Computed values

HSE predicts that Pca21-phase HfO$_2$ with yttrium on 6.25% of its cation sites, 1.56% of its O sites vacant to compensate and a further 1.56% vacant without compensation (cell and ions relaxed to zero stress, single Hf$_{30}$Y$_2$O$_{62}$ SQS cell) (remark: not checked against measurements) has a mean static permittivity (at fixed strain) of 21.0, a mean optical permittivity of 4.50, a static permittivity along the long axis a (at fixed strain) of 18.4, a static permittivity along b (at fixed strain) of 22.3 and a static permittivity along the polar axis c (at fixed strain) of 22.3. GGA-PBEsol gives P21/c ZrO$_2$ with 12.5% of the cations replaced by Al, charge-balanced by O vacancies at 3.12% site concentration (cell and ions relaxed to zero stress, single Zr$_{28}$Al$_4$O$_{62}$ SQS cell) a mean static permittivity (at fixed strain) of 20.1, a lowest principal static permittivity (at fixed strain) of 17.2, a middle principal static permittivity (at fixed strain) of 21.2 and a highest principal static permittivity (at fixed strain) of 21.9. r2SCAN+rVV10 gives t-phase Hf$_{0.5}$Zr$_{0.5}$O$_2$ (space group P42/nmc) with 6.25 cation% Al and 6.25 cation% Ta (lattice-matched to the polar phase's (001) plane under -2% biaxial strain, own minimum-energy orientation, cation disorder from a single Hf$_{14}$Zr$_{14}$Al$_2$Ta$_2$O$_{64}$ SQS) (remark: this method missed its lab check; the tetragonal cell is distorted, and is tetragonal only on average) a mean static permittivity (at fixed strain) of 27.7, a static permittivity normal to the film (at fixed strain, with its fourfold axis along the film's normal) of 17.4, a lowest principal static permittivity (at fixed strain) of 17.4, a middle principal static permittivity (at fixed strain) of 29.3 and a highest principal static permittivity (at fixed strain) of 36.6. LDA gives lanthanum-doped ZrO$_2$ in the polar Pca2_1 phase, La on 6.25% of cation sites with compensating V_O on 1.56% of O sites (cell and ions relaxed to zero stress, single Zr$_{30}$La$_2$O$_{63}$ SQS cell) a mean static permittivity (at fixed strain) of 25.8, a static permittivity along the long axis a (at fixed strain) of 22.0, a static permittivity along b (at fixed strain) of 27.1 and a static permittivity along the polar axis c (at fixed strain) of 28.2. r2SCAN+rVV10 predicts that polar o-phase ZrO$_2$ with Ce on 12.5% of cation sites, the dopants occupying neighbouring cation planes one after another, perpendicular to the Pca2_1 c axis (Zr$_{28}$Ce$_4$O$_{64}$ periodic cell, no epitaxial constraint, relaxed lattice) has a mean static permittivity (at fixed strain) of 28.7, a static permittivity along the long axis a (at fixed strain) of 23.6, a static permittivity along b (at fixed strain) of 29.0 and a static permittivity along the polar axis c (at fixed strain) of 33.4. r²SCAN gives tetragonal (P42/nmc) HfO2 with Si on 6.25% of the cation sites and Ce on 6.25% of the cation sites (stress-free, one quasi-random Hf28Si2Ce2O64 cell) (remark: the same calculation in r2SCAN+rVV10 missed its lab check; the tetragonal cell is distorted, and is tetragonal only on average; the cell is held, and may deform if free; linear only in small fields) a mean static permittivity (at fixed strain) of 39.6, a lowest principal static permittivity (at fixed strain) of 19.3, a middle principal static permittivity (at fixed strain) of 45.4 and a highest principal static permittivity (at fixed strain) of 54.0. GGA-PBEsol predicts that anatase TiO2 with 1 Sc for Ti and 1 interstitial Li in 8 formula units (lowest arrangement found, stress-free, space group P1, the ideal anatase cell's axes a ≤ b, single domain at 0 K and fixed strain) (remark: the same calculation in r2SCAN+rVV10 missed its lab check; functionals disagree over twofold along one direction; functionals give different space groups; the cell is polar, so this may be a frozen ferroelectric's response) has a mean static permittivity of 73.2, a static permittivity along a of 75.6, a static permittivity along b of 117 and a static permittivity along c of 27.3. r²SCAN gives tetragonal (P42/nmc) ZrO2 with Ti on 18.8% of the cation sites (stress-free, one quasi-random Zr26Ti6O64 cell) (remark: the same calculation in r2SCAN+rVV10 missed its lab check; the tetragonal cell is distorted, and is tetragonal only on average) a mean static permittivity (at fixed strain) of 40.4, a lowest principal static permittivity (at fixed strain) of 19.8, a middle principal static permittivity (at fixed strain) of 44.1 and a highest principal static permittivity (at fixed strain) of 57.4. GGA-PBEsol predicts that a rutile-based superlattice of TiO$_2$ and ZrO$_2$ layered parallel to the (100) plane (5 and 1 cation planes in turn, stress-free, space group P2, the ideal rutile cell's axes, single domain at 0 K and fixed strain) (remark: the same calculation in r2SCAN+rVV10 missed its lab check; the rutile cell can't hold a distortion that may lower it; functionals disagree on how polar it is; the cell is polar, so this may be a frozen ferroelectric's response; undoped rutile TiO2 comes out much too soft) has a mean static permittivity of 113, a static permittivity normal to the layers of 102, a static permittivity along a of 102, a static permittivity along b of 117 and a static permittivity along c of 121. LDA gives rutile TiO2 ((001) film strained 25% of the way to the lattice of IrO2, space group P42/mnm, the ideal rutile cell's axes a ≤ b, single domain at 0 K and fixed strain) (remark: the same calculation in r2SCAN+rVV10 missed its lab check; functionals disagree over twofold along one direction; undoped rutile TiO2 comes out much too soft) a mean static permittivity of 208, a static permittivity normal to the film of 281, a static permittivity along a of 171, a static permittivity along b of 171 and a static permittivity along c of 281. LDA predicts that Gd-doped tetragonal (P42/nmc) Hf$_{0.5}$Zr$_{0.5}$O$_2$ with Gd on 12.5% of cation sites and compensating vacancies on 3.12% of O sites (lattice-matched to the polar phase's (111) plane under 0% biaxial strain, own minimum-energy orientation, cation disorder from a single Hf$_{14}$Zr$_{14}$Gd$_4$O$_{62}$ SQS) (remark: the same calculation in r2SCAN+rVV10 missed its lab check; the tetragonal cell is distorted, and is tetragonal only on average; nearer to cubic than to tetragonal) has a mean static permittivity (at fixed strain) of 30.1, a static permittivity normal to the film (at fixed strain, with its fourfold axis at about 55° to the film's normal) of 26.5, a lowest principal static permittivity (at fixed strain) of 26.0, a middle principal static permittivity (at fixed strain) of 30.4 and a highest principal static permittivity (at fixed strain) of 33.8. r2SCAN+rVV10 gives Ba-doped tetragonal (P42/nmc) HfO$_2$ with Ba on 3.12% of cation sites and compensating vacancies on 1.56% of O sites (lattice-matched to the polar phase's (001) plane under 0% biaxial strain, own minimum-energy orientation, cation disorder from a single Hf$_{31}$BaO$_{63}$ SQS) (remark: this method missed its lab check; the tetragonal cell is distorted, and is tetragonal only on average) a mean static permittivity (at fixed strain) of 30.1, a static permittivity normal to the film (at fixed strain, with its fourfold axis in the film's plane) of 32.6, a lowest principal static permittivity (at fixed strain) of 23.8, a middle principal static permittivity (at fixed strain) of 31.3 and a highest principal static permittivity (at fixed strain) of 35.2. GGA-PBEsol gives t-phase ZrO$_2$ (space group P42/nmc) with 12.5 cation% Lu and 12.5 cation% Ta (cell and ions relaxed to zero stress, single Zr$_{24}$Lu$_4$Ta$_4$O$_{64}$ SQS cell) (remark: the same calculation in r2SCAN+rVV10 missed its lab check) a mean static permittivity (at fixed strain) of 38.8, a lowest principal static permittivity (at fixed strain) of 24.3, a middle principal static permittivity (at fixed strain) of 45.7 and a highest principal static permittivity (at fixed strain) of 46.5. LDA predicts that tetragonal (P42/nmc) Hf0.5Zr0.5O2 with Be on 3.12% of the cation sites and compensating vacancies on 1.56% of the O sites (clamped to the polar phase's (001) plane at +2% biaxial strain, in its own lowest orientation, one quasi-random Zr16Hf15BeO63 cell) (remark: the same calculation in r2SCAN+rVV10 missed its lab check; the tetragonal cell is distorted, and is tetragonal only on average; functionals disagree widely) has a mean static permittivity (at fixed strain) of 34.3, a static permittivity normal to the film (at fixed strain, with its fourfold axis in the film's plane) of 37.5, a lowest principal static permittivity (at fixed strain) of 20.3, a middle principal static permittivity (at fixed strain) of 35.1 and a highest principal static permittivity (at fixed strain) of 47.5. GGA-PBEsol predicts that tetragonal (P42/nmc) Hf0.5Zr0.5O2 with S on 6.25% of the anion sites (cell and ions relaxed to zero stress, single Hf$_{16}$Zr$_{16}$O$_{60}$S$_4$ SQS cell) (remark: the same calculation in r2SCAN+rVV10 missed its lab check; the tetragonal cell is distorted, and is tetragonal only on average) has a mean static permittivity (at fixed strain) of 36.6, a lowest principal static permittivity (at fixed strain) of 21.6, a middle principal static permittivity (at fixed strain) of 37.5 and a highest principal static permittivity (at fixed strain) of 50.8. GGA-PBEsol predicts that monoclinic Hf$_{0.5}$Zr$_{0.5}$O$_2$ (P21/c) alloyed with Ti at 6.25% of the metal sites (lattice-matched to the polar phase's (001) plane under +2% biaxial strain, own minimum-energy orientation, cation disorder from a single Hf$_{15}$Zr$_{15}$Ti$_2$O$_{64}$ SQS) (remark: not checked against measurements) has a mean static permittivity (at fixed strain) of 20.5, a static permittivity normal to the film (at fixed strain, with its long axis in the film's plane and its twofold axis in the film's plane) of 23.9, a mean optical permittivity of 5.24, a lowest principal static permittivity (at fixed strain) of 16.8, a middle principal static permittivity (at fixed strain) of 20.7 and a highest principal static permittivity (at fixed strain) of 23.9.